Computed values

formula	symmetry	method	remark	result
rhombohedral rubidium lithium neptunium oxide RbLi6NpO6	#166	r2SCAN meta-GGA	-	minimum lithium–oxygen bond distance d_min 1.97 angstrom; minimum neptunium–oxygen bond distance d_min 2.16 angstrom; minimum rubidium–lithium bond distance d_min 3.04 angstrom
monoclinic erbium silicide Er5Si4	#14	r2SCAN meta-GGA	-	partial DOS of Er 5d states at EF per eV and Er atom 0.62; partial DOS of Si 3p states at EF per eV and Si atom 0.14
hexagonal BCdLiO3	-	r2SCAN meta-GGA	-	energy separation ΔE to the next valence band 0.41 eV
monoclinic lanthanum palladium nitride La4PdN	#15	r2SCAN meta-GGA	-	mean Bader charge on lanthanum atoms 0.92 e; mean Bader charge on palladium atoms -1.88 e; mean Bader charge on nitrogen atoms -1.80 e
Rb2GeO3	P21/c	r2SCAN meta-GGA	-	4p-projected electron count per Rb site in the occupied bands 6.0; rubidium 4p band centre (filled states only, valence band top at zero) -9.22 eV; 4s-projected electron count per Ge site in the occupied bands 0.6; germanium 4s band centre (filled states only, valence band top at zero) -7.16 eV; 4p-projected electron count per Ge site in the occupied bands 1.0; germanium 4p band centre (filled states only, valence band top at zero) -3.21 eV
Ba2ZnReO6	Fm-3m	r2SCAN meta-GGA	-	shear elastic modulus 54.5 GPa; elastic modulus (E) 145 GPa; Poisson's ratio σ 0.33; calculated density 7.77 g/cm3; bulk modulus of elasticity 145 GPa; AU 0.24
tetragonal manganese iron aluminum sulfide MnFeAlS4	#91	r2SCAN meta-GGA	-	magnetic moment per atom 0.00 Bohr magnetons per atom
orthorhombic erbium copper oxide Er2Cu2O5	#33	HSE06 hybrid DFT	4f levels left out	theoretical band-gap energy 3.62 eV